Simulation summary

Formula, Symmetry, Method, Result
Na₄RuO₅, C2, r²SCAN, density 3.59 g/cm³; cohesive energy 3.99 eV/atom
CaBi₂SiO₆, Pna2₁, r²SCAN, density 6.69 g/cm³; energy above competing phases 18 meV/atom; cohesive energy 5.11 eV/atom
Zn2ZrGeN4, Pm, r²SCAN, density 6.15 g/cm³; energy above competing phases 44 meV/atom; cohesive energy 4.64 eV/atom
Cr₃Ni₃Pd, Imm2, r²SCAN, density 8.42 g/cm³; energy above competing phases 50 meV/atom; cohesive energy 4.07 eV/atom; states at Fermi level 1.04 per eV per atom
germanium carbide, P-3, r2SCAN+rVV10, density 4.22 g/cm³; energy above competing phases 63 meV/atom; cohesive energy 5.82 eV/atom; states at Fermi level 0.04 per eV per atom
V₄CrRh, P4/nmm, r²SCAN, density 7.56 g/cm³; energy above competing phases 43 meV/atom; cohesive energy 4.81 eV/atom; states at Fermi level 0.49 per eV per atom
FeGa2Al, P-421m, r²SCAN, density 5.98 g/cm³; energy above competing phases -5 meV/atom; cohesive energy 3.63 eV/atom
Zr₆SnSi₂, P4/mbm, r²SCAN, density 6.49 g/cm³; energy above competing phases 47 meV/atom; cohesive energy 5.90 eV/atom; states at Fermi level 0.45 per eV per atom
SnMo2Se5, P-1, r2SCAN+rVV10, density 6.50 g/cm³; energy above competing phases 17 meV/atom; cohesive energy 4.29 eV/atom
ScCoPdIn, P4/nmm, r2SCAN+rVV10, density 8.33 g/cm³; energy above competing phases 30 meV/atom; cohesive energy 4.66 eV/atom; states at Fermi level 0.38 per eV per atom
SrCuF4, I4/mcm, r²SCAN, density 4.45 g/cm³; energy above competing phases -11 meV/atom; cohesive energy 4.59 eV/atom
YScF₆, Pmn2₁, r²SCAN, density 4.49 g/cm³; energy above competing phases 23 meV/atom; cohesive energy 6.03 eV/atom
Al₂MoO₅, P2₁/c, r²SCAN, density 5.07 g/cm³; energy above competing phases 37 meV/atom; cohesive energy 6.20 eV/atom; states at Fermi level 0.05 per eV per atom
V₅As₂Se₄, Pnnm, r2SCAN+rVV10, density 6.06 g/cm³; cohesive energy 4.67 eV/atom; states at Fermi level 0.356 per eV per atom
SmAlSF₄, Cmcm, r2SCAN+rVV10, density 4.81 g/cm³; energy above competing phases 114 meV/atom
V₈Cr₄Ni₃Si, Cmmm, r²SCAN, density 6.86 g/cm³; energy above competing phases 62 meV/atom; cohesive energy 4.53 eV/atom; states at Fermi level 1.00 per eV per atom
inverse Heusler Fe₂CoGa, -, r²SCAN, density 8.49 g/cm³; cohesive energy 4.34 eV/atom; states at Fermi level 0.693 per eV per atom
Y₅Pb₃, P6₃/mcm, r2SCAN+rVV10, density 7.62 g/cm³; cohesive energy 4.64 eV/atom; states at Fermi level 0.505 per eV per atom
Ge₃Sb₁₆Se₃₀, P3m1, r2SCAN+rVV10, density 4.47 g/cm³; energy above competing phases 95 meV/atom; cohesive energy 3.01 eV/atom
Bi₂Sn₂O₅, R-3m, r2SCAN+rVV10, density 8.03 g/cm³; energy above competing phases 329 meV/atom; cohesive energy 4.15 eV/atom; states at Fermi level 0.15 per eV per atom
CuMg₄O₅, I4/mmm, r²SCAN, density 4.30 g/cm³; energy above competing phases 38 meV/atom; cohesive energy 4.99 eV/atom; states at Fermi level 0.09 per eV per atom
CaNiMoO₆, P-1, r2SCAN+U, density 4.30 g/cm³; energy above competing phases 86 meV/atom
CaSbAs₂, P-1, r2SCAN+rVV10, density 5.14 g/cm³; energy above competing phases 45 meV/atom; cohesive energy 3.40 eV/atom; states at Fermi level 0.03 per eV per atom
TaMoMn₄Al₂, P4/mmm, PBEsol, density 9.02 g/cm³; energy above competing phases 35 meV/atom; states at Fermi level 0.78 per eV per atom
FeSn(SeO₃)₂, P6₃/mmc, r2SCAN+U+rVV10, density 4.23 g/cm³; energy above competing phases 295 meV/atom
Cr₃Zn₂N, P4₁32, PBEsol, density 7.74 g/cm³; energy above competing phases 44 meV/atom; states at Fermi level 0.81 per eV per atom
Ta₂MoO₇, P2₁/c, r2SCAN+U+rVV10, density 8.08 g/cm³; energy above competing phases 9 meV/atom; states at Fermi level 0.03 per eV per atom
ScSnSbS₅, P2₁/m, r2SCAN+rVV10, density 3.88 g/cm³; energy above competing phases 19 meV/atom; cohesive energy 4.20 eV/atom
ZnPdScF₇, P1, r²SCAN, density 4.45 g/cm³; energy above competing phases 19 meV/atom; cohesive energy 4.46 eV/atom
GaSn3Sb, C2/m, r2SCAN+rVV10, density 5.63 g/cm³; energy above competing phases 40 meV/atom; cohesive energy 3.29 eV/atom; states at Fermi level 0.01 per eV per atom
ZnGa2HfS6, C2/m, r2SCAN+rVV10, density 4.43 g/cm³; energy above competing phases 27 meV/atom; cohesive energy 4.43 eV/atom
Ni5Fe6SiO16, P2/m, r²SCAN, density 5.43 g/cm³; energy above competing phases 14 meV/atom; cohesive energy 5.28 eV/atom